Computed values

At the GGA-PBEsol level, Mg2WRh3 in #123 shows a c-axis resistivity scaling figure of merit (ρ0λ) of 9.037 10⁻¹⁶ Ω m².

At the GGA-PBEsol level, AgPt in P4/nmm (on the lattice of RuPt) shows a c-axis resistivity scaling figure of merit (ρ0λ) of 15.08 10⁻¹⁶ Ω m².

At the r²SCAN level, Hf2ZrC3 in #139 shows a c-axis resistivity scaling figure of merit (ρ0λ) of 29.15 10⁻¹⁶ Ω m².

At the r²SCAN level, La2CuNiSb2 in #187 shows a c-axis resistivity scaling figure of merit (ρ0λ) of 45.22 10⁻¹⁶ Ω m².

At the r²SCAN level, Zr4NiSn in #97 shows a c-axis resistivity scaling figure of merit (ρ0λ) of 12.26 10⁻¹⁶ Ω m².

At the r²SCAN level, LaAgCuAl3 in #187 shows a c-axis resistivity scaling figure of merit (ρ0λ) of 21.73 10⁻¹⁶ Ω m².

According to GGA-PBEsol, LaNiZn in #129 has a c-axis resistivity scaling figure of merit (ρ0λ) of 26.47 10⁻¹⁶ Ω m².

According to r²SCAN, SrHfIr2Al in #119 has a c-axis resistivity scaling figure of merit (ρ0λ) of 15.69 10⁻¹⁶ Ω m².

At the r²SCAN level, CoAuIn3 in #156 (at 9 GPa) shows a c-axis resistivity scaling figure of merit (ρ0λ) of 30.79 10⁻¹⁶ Ω m².

According to r²SCAN, CaRu2Sb2 in #139 has a c-axis resistivity scaling figure of merit (ρ0λ) of 16.59 10⁻¹⁶ Ω m².

According to r²SCAN, BaAu2BAs in I4mm (on the lattice of BaIr2BAs) has a c-axis resistivity scaling figure of merit (ρ0λ) of 21.65 10⁻¹⁶ Ω m².

According to r²SCAN, YGa2Ge2 in P-3m1 (remark: doubtful) has a c-axis resistivity scaling figure of merit (ρ0λ) of 36.68 10⁻¹⁶ Ω m².

According to r²SCAN, TiVZn4 in #123 has a c-axis resistivity scaling figure of merit (ρ0λ) of 17.64 10⁻¹⁶ Ω m².

At the r²SCAN level, BaIrRhC2 in #119 (remark: doubtful) shows a c-axis resistivity scaling figure of merit (ρ0λ) of 26.21 10⁻¹⁶ Ω m².

According to GGA-PBEsol, AgSc4Zr in #123 (on the lattice of MgSc4Zr) has a c-axis resistivity scaling figure of merit (ρ0λ) of 25.39 10⁻¹⁶ Ω m².

At the GGA-PBEsol level, ZnCo3Al2 in #123 (on the lattice of MgCo3Al2) shows a c-axis resistivity scaling figure of merit (ρ0λ) of 21.05 10⁻¹⁶ Ω m².

At the GGA-PBEsol level, PdPtGe in #129 (on the lattice of PdNiGe) shows a c-axis resistivity scaling figure of merit (ρ0λ) of 44.22 10⁻¹⁶ Ω m².

At the r²SCAN level, TiNiGe in #129 shows a c-axis resistivity scaling figure of merit (ρ0λ) of 26.89 10⁻¹⁶ Ω m².

According to GGA-PBEsol, Ni2As in #129 (on the lattice of Cu2As) has a c-axis resistivity scaling figure of merit (ρ0λ) of 10.20 10⁻¹⁶ Ω m².

At the GGA-PBEsol level, In2Au2Ag in #164 shows a c-axis resistivity scaling figure of merit (ρ0λ) of 16.80 10⁻¹⁶ Ω m².

At the r²SCAN level, PtRh5 in P-62m shows a c-axis resistivity scaling figure of merit (ρ0λ) of 2.878 10⁻¹⁶ Ω m².

According to GGA-PBEsol, BaSrNi2Si2 in P4mm (on the lattice of BaCaNi2Si2) has a c-axis resistivity scaling figure of merit (ρ0λ) of 27.30 10⁻¹⁶ Ω m².

At the GGA-PBEsol level, CoPtSi4 in #123 (at 9 GPa) shows a c-axis resistivity scaling figure of merit (ρ0λ) of 17.15 10⁻¹⁶ Ω m².

According to r²SCAN, TiZn2 in P-3m1 (on the lattice of ScZn2) has a c-axis resistivity scaling figure of merit (ρ0λ) of 21.01 10⁻¹⁶ Ω m².